{"formula": "tetragonal perovskite barium titanium oxide", "case": "Be_Ti center", "xc": "DD-RSH-CAM", "remark": "the perfect host is probably unstable at 0 K; this charge state isn't settled", "nearest-neighbor Be-O distance (charge state +2) [angstrom]": 1.61, "Δr(Be) from the lattice site, q = +2 [angstrom]": 0.99, "nearest-neighbor Be-O distance (charge state +1) [angstrom]": 1.63, "Δr(Be) from the lattice site, q = +1 [angstrom]": 0.82, "nearest-neighbor Be-O distance (charge state -2) [angstrom]": 1.56, "Δr(Be) from the lattice site, q = -2 [angstrom]": 0.89}